[GGA-PBE] CSi11 in Cm: density = 2.399 g/cm³, mean distance to the nearest neighbour = 2.214 Å, lattice constant a = 16.29 Å, lattice constant b = 3.736 Å, lattice constant c = 7.501 Å, β of the conventional cell = 103.3 °
[GGA-PBE] In3ScO6 (indium scandium oxide) in R-3, no. 148, R-3-ordered, unlike-pair fraction 50%: density = 6.219 g/cm³, mean distance to the nearest neighbour = 2.127 Å, lattice constant a = 5.523 Å, lattice constant c = 29.43 Å
[rev-vdW-DF2] MoWP2I2 in P-6m2, no. 187: density = 7.979 g/cm³, mean distance to the nearest neighbour = 2.627 Å, lattice constant a = 3.399 Å, lattice constant c = 12.39 Å, mean distance from the P site to its 3 nearest neighbours = 2.450 Å
[GGA-PBE] Pb-Ga compound PbGa in Pm-3m, no. 221: density = 8.908 g/cm³, mean distance to the nearest neighbour = 3.225 Å, lattice constant a = 3.724 Å, shortest distance from Pb to another atom = 3.225 Å
[rVV10] GaKSSe in P-6m2, no. 187: density = 3.136 g/cm³, mean distance to the nearest neighbour = 2.760 Å, lattice constant a = 3.654 Å, lattice constant c = 20.13 Å, mean distance from the K site to its 4 nearest neighbours = 3.279 Å
[GGA-PBEsol] Ni2Co3Al3 in P4mm: density = 6.728 g/cm³, mean distance to the nearest neighbour = 2.394 Å, lattice constant a = 2.922 Å, lattice constant c = 10.84 Å, mean distance from the Co site to its first shell of neighbours = 2.480 Å
[GGA-PBEsol] Ga6Se7 (gallium selenide) in P21/m, no. 11: density = 5.862 g/cm³, mean distance to the nearest neighbour = 2.546 Å, lattice constant a = 8.789 Å, lattice constant b = 3.827 Å, lattice constant c = 16.60 Å, β of the conventional cell = 99.79 °
[GGA-PBE] cobalt in Fm-3m, no. 225: density = 8.903 g/cm³, mean distance to the nearest neighbour = 2.496 Å, lattice constant a = 3.530 Å, mean distance from the Co site to its 12 nearest neighbours = 2.496 Å [measured: density = 8.8 g/cm³ (fcc, 298 K), a = 3.54 Å (fcc, 298 K)]
[GGA-PBEsol] OsRb2Cl3Br3 in Fmm2, no. 42: density = 4.546 g/cm³, mean distance to the nearest neighbour = 2.652 Å, lattice constant a = 10.09 Å, lattice constant b = 10.09 Å, lattice constant c = 10.15 Å, mean distance from the Rb site to its 12 nearest neighbours = 3.577 Å
[GGA-PBEsol] CrInF5 in Immm (remark: doubtful): density = 4.124 g/cm³, mean distance to the nearest neighbour = 1.986 Å, lattice constant a = 4.017 Å, lattice constant c = 8.001 Å, mean distance from the In site to its 6 nearest neighbours = 2.057 Å
[GGA-PBEsol] cubic strontium fluoride, under biaxial strain of +0.5% in the (110) plane: density = 4.346 g/cm³, mean distance to the nearest neighbour = 2.493 Å, shortest distance from F to its first shell of neighbours = 2.493 Å, longest distance from F to its first shell of neighbours = 2.503 Å, strain normal to the (110) plane = -0.425 % [measured: unstrained SrF2 (Fm-3m): density = 4.2 g/cm³]
[GGA-PBE] WZ aluminum arsenide: density = 3.601 g/cm³, mean distance to the nearest neighbour = 2.478 Å, lattice constant a = 4.042 Å, lattice constant c = 6.643 Å, mean distance from the As site to its 4 nearest neighbours = 2.480 Å [measured: AlAs (phase not stated): density = 3760 kg/m³ (4 K)]